DFT results

* orthorhombic ThSbSe (space group Immm, no. 71): r²SCAN volume 29.5 Å³/atom
* trigonal LiGeSbTe3 (space group P3_1, no. 144): r2SCAN+rVV10 density 5.69 g/cm³, energy above competing phases 27 meV/atom, cohesive energy 3.01 eV/atom
* TlBH4 (space group P42/nmc), start: r²SCAN: G0W0@r2SCAN least direct gap by G0W0 from r2SCAN 5.99 eV, excess of the least direct gap over the band gap by G0W0 from r2SCAN 0.02 eV
* chalcopyrite CuBSe2: r2SCAN+rVV10 computed least direct gap 1.66 eV
* trigonal Si5H3Cl (space group P3, no. 143), temperature: 300, doping: 20: a relaxation time of 10 fs in r2SCAN peak power factor with electrons at 300 K for 10 fs 37.2 μW/(cm K²), peak power factor with holes at 300 K for 10 fs 10.7 μW/(cm K²)
* 211 MAX phase AlNb2C: r²SCAN resistivity at 300 K of a square wire 8 nm wide in r2SCAN 20.6 μΩ cm
* Rb3(CO3)F (space group R-3c): HSE06 computed band gap 5.39 eV
* hexagonal IrRh2PrB2 (space group P6/mmm, no. 191): r2SCAN+rVV10 (remark: 4f moments left out) net magnetic moment 0.00 μB/atom
* trigonal Na2SO3 (sodium sulphite) (space group P-3, no. 147): r²SCAN electronic permittivity 2.44, lowest optical vibration 90 cm⁻¹, highest vibration at Γ, with the longitudinal shift 1041 cm⁻¹, polar coupling factor 1/ε∞ − 1/ε0 0.251
* orthorhombic BeKAs (space group Cmcm, no. 63): HSE06 volume 26.7 Å³/atom
* tetragonal YGeS (space group P4/nmm, no. 129): r2SCAN+rVV10, for the best-conducting or the mean polarisation energy of the lowest plasmon for the best-conducting or the mean polarisation 17.53 eV
* cubic CdPdAs (space group F-43m, no. 216): r2SCAN+rVV10 width of the hyperbolic range of photon energy 0.00 eV, chroma C* 12, lightness L* 69, redness a* 2, yellowness b* -11, least plasma energy over polarisations 5.90 eV